Calculated properties

## trigonal W$_{2}$C (No. 162), vacancy-mediated beryllium diffusion, on W's site, paired with a vacancy of W
optB86b-vdW on r2SCAN geometries results
remark: not checked against measurements
solute–vacancy binding energy (positive = attractive): 0.10 eV

## cubic AlIr (No. 221), vacancy-mediated lithium diffusion, on Al's site, paired with a vacancy of Al
PBEsol on r2SCAN geometries results
remark: not checked against measurements; may not be converged with the cell's size
solute–vacancy binding energy (positive = attractive): -0.30 eV